formula & system & functional & remark & result \\
\hline
Co1 Si2 & B step (close-packed, with a triangular microfacet) on the (111) surface, CaF2 type, unreconstructed, intact Si-Co-Si terrace layer, step height 1 layer, vicinal plane (221), terrace width 10.8 Å, 3rd lowest-energy edge (PBEsol, midpoint μ), min. CN = 4 at Co, ΔN_Si = −1 per period vs. bulk + terraces & r²SCAN+rVV10 on rescaled PBEsol geometries & this method missed its lab check; run without spin, though a magnetic state lies lower & step formation energy per period (chemical potentials midway between the pure elements' limits) 1564 meV; step formation energy per length (chemical potentials midway between the pure elements' limits) 416.7 meV/Å; step formation energy per period (Co-rich, at pure Co's chemical potential) 1239 meV; step formation energy per period (Si-rich, at pure Si's chemical potential) 1888 meV \\
amorphous Si3N4 with 4.3 NH2 and 4.3 NH per nm² & MoO2Cl2 adsorbed on a full inhibitor layer of HCOOH (bound by HCOOH + NH2* → CHO2* + NH3; 4.3 per nm²), less one molecule per cell,, 1.16 nm² cell & r²SCAN+rVV10 & not checked against measurements; one patch of a glass that a learned potential made; the slab has a lower form & molecular adsorption energy (negative if bound) -1.15 eV \\
BHF$_{2}$(ads) → BF$_{2}$(ads) + H(ads) on the Mo(111) surface & - & RPBE//rev-vdW-DF2 & no saddle was found on the path & energy of the proposed path's top above the adsorbed reactant 0.15 eV; energy of the proposed path's top relative to the gas-phase reactant -0.45 eV \\
one NH$_{3}$ molecule on freestanding N-doped porous graphene (pore of one missing six-atom ring, 6 substitutional N atoms at the rim) & at the penetration transition state & r²SCAN+rVV10 & - & distance of its centre of mass from the sheet's mid-plane 0.03 Å; lateral distance of its centre of mass from the defect's centre 0.00 Å; acute angle between the line from the molecule's N to the mean of its H and the sheet's normal 0 degrees; Bader charge of the molecule 0.18 e; shortest distance from the molecule's H to the sheet's N 1.86 Å; longest N-H bond length in the molecule 1.003 Å \\
reaction of ScCl$_{3}$ with HCOOH to form Sc(HCOO)Cl$_{2}$ and HCl in the gas phase & - & r²SCAN-D4//ωB97X-D3(BJ) & the same calculation in ωB97M-V missed its lab check on transition metals' reaction enthalpies & reaction enthalpy at 298 K -57.6 kJ/mol \\
Cl-terminated Si(001)-(2×1) with rebonded SB steps & reaction SiH4(g) + Cl* → H* + SiH3Cl(g) (exchange with a surface group; the two bonds swap partners) at a surface Si atom that is rebonded to a step, in-plane supercell area 4.73 nm² & ωB97M-V//r²SCAN+rVV10 & not checked against measurements & activation barrier (from the adsorbed state) 1.76 eV; transition-state energy (relative to the separated reactants) 1.42 eV; reverse barrier (from the adsorbed products) 1.67 eV; overall barrier (largest rise from any state to a later one, desorption included) 1.76 eV \\
Ge-doped InGaZnO$_{4}$ (R3m, 11.1% of In sites substituted, 1.4×10²¹ cm⁻³) & layered Ga/Zn ordering, periodically repeated neutral impurities, r2SCAN lattice of the pure host crystal, spin-orbit coupling not included & LAK on r²SCAN geometries & not checked against measurements & Fermi level above the conduction band edge (undoped host with as many electrons in rigid bands) 1.309 eV; density of states at the Fermi level (undoped host with as many electrons in rigid bands) 2.1e+21 per eV per cm³ \\
gaseous Pd(OAc) & name: (acetato)palladium & CCSD(T)//ωB97X-D3(BJ) & not checked against measurements & adiabatic ionization energy 8.42 eV; adiabatic electron affinity (the anion is rearranged) 1.42 eV; anion vertical detachment energy (the anion is rearranged) 2.52 eV \\